Calculated properties

1. amorphous In-Ga-Zn-O (In:Ga:Zn = 1:3:2), O atom (bonded to 1 In and 3 Zn; 2.99 Å from the defect) at an O vacancy (charge 0; the missing O was bonded to 1 In, 1 Ga and 1 Zn; nearest metals Ga at 1.4 Å, Zn at 1.6 Å, In at 2.4 Å, Ga at 3.1 Å and In at 3.4 Å): DFT-r2SCAN (remark: not checked against measurements; a learned potential made the glass; with the core hole its sign may differ) initial-state O 1s binding-energy shift (relative to its element's mean in the defect-free film) -0.15 eV, initial-state O 1s binding-energy shift (relative to the same atom without the defect) 0.11 eV
2. non-crystalline InGaZnO4, O atom (of a hydroxyl; neighbours Zn at 1.99 Å (which has 4 O), Zn at 2.00 Å (4 O), In at 2.32 Å (4 O); H at 0.972 Å; 0.97 Å from the defect) at interstitial H (charge -1; as a hydroxyl; nearest metals Zn at 2.3 Å, Zn at 2.5 Å, Zn at 2.6 Å, In at 2.7 Å and Ga at 3.3 Å): DFT-r2SCAN (remark: not checked against measurements; a learned potential made the glass; it may ionize in a larger cell; metals trap two of the electrons, and in HSE06 such forms are almost never as stable as charge +1; without the cell's charged background, about 0.2 eV higher per unit of positive charge; with the core hole its sign may differ) initial-state O 1s binding-energy shift (relative to its element's mean in the defect-free film) 0.26 eV, initial-state O 1s binding-energy shift (relative to the same atom without the defect) 0.35 eV